Calculated properties

| formula | symmetry | functional | surface energy per unit area [J m⁻²] |
|---|---|---|---|
| SbSBr(201) surface | Pnma, No. 62 | r2SCAN+rVV10 | 0.23 |
| TiZn<sub>4</sub>Mg<sub>11</sub>S<sub>16</sub>(101) surface | I-42m, No. 121 | r2SCAN | 0.64 |
| Ac<sub>2</sub>O<sub>3</sub>(013) surface | P2<sub>1</sub>/m, No. 11 | r2SCAN+rVV10 | 0.94 |
| BeBaSiO<sub>2</sub>F<sub>4</sub>(001) surface | P2<sub>1</sub>, No. 4 | r2SCAN | 0.05 |